DFT results

4H-SiC (#186), In substituting for C (In_C), 4H, C(h) site, charge state +2, 3 unpaired electrons, free-carrier scattering neglected, defect concentration 1×10²⁰ cm⁻³, directionally averaged by HSE06 (partly with r2SCAN force constants) + T-matrix and Boltzmann transport (remark: the same calculation in r2SCAN missed its lab check on dopants that give free carriers; the defect's scattering is probably a little low; leaves out scattering by the defect's spin or reorientation; from a small supercell, whose images affect the defect strongly) => LTC at room temperature with the defect modelled solely by changes in interatomic force constants 220 W/mK